formula & system & functional & Ti-F distance at the transition state (a bond that the reaction forms) [Å] & scissile F–H bond length in the transition structure [angstrom] & lower limit on the imaginary-mode frequency ν$_{i}$ at the saddle point [1/cm] \\
\hline
fluorinated TiO$_{2}$(101) (anatase) bearing 5.2 terminal F/nm² and 5.2 bridging F/nm² & etch step *TiF2 + HF(g) → *TiF2-F + H (on 1 O) (HF splitting its H-F bond), 1.16 nm² cell & r²SCAN+rVV10 & 2.03 & 1.10 & 447 \\